Simulation summary

crystal, symmetry, system, theory, result
NASICON-type Ti₄PbP₆O₂₄, -, "neutral vacancy on the oxygen sublattice (site 2 of 4), 35 atoms/cell", PBEsol, maximum atomic displacement in the host lattice 0.273 Å
BiBa₂Sb₂, C2/m, "neutral vacancy on the barium sublattice, 25 atoms/cell", PBEsol, average outward displacement of the defect's nearest neighbors 0.005 Å; maximum atomic displacement in the host lattice 0.116 Å
φ-AgIn2, I4/mcm, "(101) surface, 6.7 Å film", PBE, mean density of states in a window of roughly ±0.2 eV centred on EF 0.509 states/eV per atom
WVS2Se2, P3m1, -, optB88-vdW, mean density of states in a window of roughly ±0.4 eV centred on EF 0.316 states/eV per atom; spin polarisation of the electronic states near the Fermi level -18.41 %; largest local magnetic moment (spin contribution) 0.713 μ_B